At the PBEsol on HSE06 geometries level, the Al-H pair (Al(Zr)–H(i)) in monoclinic ZrO2 in No. 14 (charge -1, spin 1/2, about C1 symmetry, nucleus: Zr with 7 O at 2.08 to 2.25 Å, 3.31 Å from the atom with the most spin) (remark: hardly checked against measurements for such a metal; this charge is never the stable one; the orbital term is left out, and may be large; the isotropic part lacks core polarization) shows a Zr-91 spin-dipolar hyperfine constant A_dip (A∥ = A_iso + 2A_dip) of -4.88 MHz. According to r²SCAN on HSE06 geometries, the Al-W pair (Al(Zr)–W(Hf)) in ordered Hf0.5Zr0.5O2 in No. 7 (polar orthorhombic phase, Hf and Zr in alternate (001) planes, charge 0, spin 1/2, about C1 symmetry, nucleus: Zr with 7 O at 2.03 to 2.31 Å, 3.45 Å from the atom with the most spin) (remark: hardly checked against measurements for such a metal; the isotropic part lacks core polarization; in a test radical the isotropic part was over 25% off the all-electron value) has a Zr-91 spin-dipolar hyperfine constant A_dip (A∥ = A_iso + 2A_dip) of -0.50 MHz.